Computed values

NaFeO2 (No. 12) by DFT (PBE) → average distance from the Fe site to its 6 nearest neighbors 2.064 Å
In4AlPAs4 (No. 107) by rSCAN (remark: doubtful) → N(E) within ~0.2 eV of EF 0.426 states/eV per atom
AgHF2 (No. 166), on the lattice of NaHF2 by DFT (PBEsol) → theoretical minimum direct band gap 1.170 eV
HfGeO4 (No. 65) by r2SCAN meta-GGA → hole eff. mass (directional harmonic avg.) 1.677 m0
RbCaBr2I (Pmma), +2.4% uniaxial strain along [001] by DFT (PBE) → effective mass of electrons 0.36 m0
In2GaP3 (No. 156), on the lattice of In2GaAs3 by DFT (PBE) → bulk modulus K 34 GPa
CoNi2Cu2 (No. 166), -0.5% biaxial strain in the (10-10) plane by DFT (PBEsol) → atomic volume 10.7 Å³/atom
Al5NP3As (No. 8) by PET-OMat-S (machine-learned potential) (remark: without LO-TO splitting) → highest phonon wavenumber at q = 0 (without LO–TO splitting) 626 cm-1
Mg2AsCl (No. 156), -2.4% biaxial strain in the (0001) plane by GW (G0W0@LDA) → theoretical minimum direct band gap 1.736 eV
WGe2SiO8 (C2/m) by DFT-LDA → atomic volume 9.3 Å³/atom
Y4PO4I (No. 12) by r2SCAN meta-GGA → average first-shell bond length around the Y site 2.218 Å
TiSiC2 (R3m) by PET-OMat-S (machine-learned potential) → frequency of the lowest Γ-point optical mode (negative values denote imaginary frequencies) 151.3 cm-1
AgIn (No. 227) by PET-OMat-S (machine-learned potential) → formation energy 0.07 eV atom⁻¹
Cu3O4 (No. 227), on the lattice of Co3O4 by AM05 → N(E) within ~0.4 eV of EF 0.948 states/eV per atom, maximum site-projected spin moment 0.000 μ_B
α-NaAlO2, +2.4% biaxial strain in the (0001) plane, other dimensions held by GLLB-SC → theoretical minimum direct band gap 7.945 eV
InGa3S4 (No. 156) by HSE06@PBE → theoretical bandgap 1.97 eV